Calculated properties

LuScTa2O8 in P2 by PET-OMAD-S (machine-learned potential) -> polycrystalline transverse sound velocity 2.568 km s⁻¹, Debye temperature derived from elastic moduli 374.2 K
Zn2ZrO4 in Imma by DFT (PBEsol) -> polycrystalline transverse sound velocity 3.109 km s⁻¹, Debye temperature derived from elastic moduli 457.1 K
La2CoRhSi6 in Amm2 by MACE-MPA-0 (machine-learned potential) -> polycrystalline transverse sound velocity 3.321 km s⁻¹, Debye temperature derived from elastic moduli 423.4 K
Au4Ni3 in I4/mmm by DFT (PBEsol) -> polycrystalline transverse sound velocity 1.531 km s⁻¹, Debye temperature derived from elastic moduli 213.5 K
CdSc2SeTe3 in P1 by DFT-LDA -> polycrystalline transverse sound velocity 1.287 km s⁻¹, Debye temperature derived from elastic moduli 135.4 K
RbCdIrI3BrCl2 in P1 by PET-MAD-S 1.6 (machine-learned potential) -> polycrystalline transverse sound velocity 1.102 km s⁻¹, Debye temperature derived from elastic moduli 111.5 K
CuAgCdGeS3Se in P1 by PET-OMat-S (machine-learned potential) -> polycrystalline transverse sound velocity 2.063 km s⁻¹, Debye temperature derived from elastic moduli 243.6 K
Rb2Li2GeO4 in C2/m by DFT (PBEsol) -> polycrystalline transverse sound velocity 2.970 km s⁻¹, Debye temperature derived from elastic moduli 425.4 K
Rb2CuAuC4 in Pmmm by DFT (PBEsol) -> polycrystalline transverse sound velocity 1.927 km s⁻¹, Debye temperature derived from elastic moduli 218.3 K
SrZnAl2O5 in C2 by DFT (PBEsol) -> polycrystalline transverse sound velocity 2.617 km s⁻¹, Debye temperature derived from elastic moduli 382.8 K
MgGa2SeSTe2 in P1 by BEEF-vdW -> polycrystalline transverse sound velocity 2.026 km s⁻¹, Debye temperature derived from elastic moduli 217.4 K
WGeO4 in I41md by DFT (PBEsol) -> polycrystalline transverse sound velocity 3.409 km s⁻¹, Debye temperature derived from elastic moduli 503.8 K
Sn3Ge3Se2S2Te2 in Cm by PET-OMAD-S (machine-learned potential) -> polycrystalline transverse sound velocity 1.854 km s⁻¹, Debye temperature derived from elastic moduli 210.9 K
La2CoAg3Si4 in C222 by SevenNet-0 (machine-learned potential) (remark: not the ground state) -> polycrystalline transverse sound velocity 2.228 km s⁻¹, Debye temperature derived from elastic moduli 278.8 K
CuAl3Ga2O8 in Imm2 by DFT (PBEsol) -> polycrystalline transverse sound velocity 3.951 km s⁻¹, Debye temperature derived from elastic moduli 618.1 K
HfSi2C3 in Imm2 by DFT (PBEsol) -> polycrystalline transverse sound velocity 3.295 km s⁻¹, Debye temperature derived from elastic moduli 481.9 K